Task: estimate the HSE06 result for VNi6Bi [#123] (-2% (001) biaxial strain).
Answer: density of states within about 0.2 eV of the Fermi energy 0.490 states/eV per atom, strain energy E_s 7.655 meV per atom and average in-plane normal stress (+ tensile, − compressive) -5.362 GPa

Q: What does r2SCAN+rVV10 give for titanium monosulfide [#194]?
A: The density of states within about 0.2 eV of the Fermi energy is 0.601 states/eV per atom and the average electron speed at the Fermi level is 2.759 10⁵ m/s.

Q: What does LDA give for LaCo2BGe [#107]?
A: The density of states within about 0.2 eV of the Fermi energy is 0.553 states/eV per atom.

Task: estimate the HSE06 result for Ti3Zn2Ga [#123] (+0.75% (001) biaxial strain).
Answer: density of states within about 0.2 eV of the Fermi energy 0.691 states/eV per atom, strain energy E_s 0.902 meV per atom and average in-plane normal stress (+ tensile, − compressive) 0.985 GPa

Task: estimate the WC result for ordered ZnSe0.25Te0.75 [#65].
Answer: density of states within about 0.2 eV of the Fermi energy 0.418 states/eV per atom

Task: estimate the rev-vdW-DF2 result for Mg6Ga2N [#225].
Answer: density of states within about 0.2 eV of the Fermi energy 0.438 states/eV per atom

Q: What does LAK give for Mg5Li [#189] (keeping the Mg5Zn lattice)?
A: The density of states within about 0.2 eV of the Fermi energy is 0.286 states/eV per atom.

Q: What does HISS+SOC give for NiCuTe [#216] (-3% (001) biaxial strain)?
A: The density of states within about 0.2 eV of the Fermi energy is 0.351 states/eV per atom, the average electron speed at the Fermi level is 8.107 10⁵ m/s, the strain energy E_s is 7.051 meV per atom and the average in-plane normal stress (+ tensile, − compressive) is -2.380 GPa.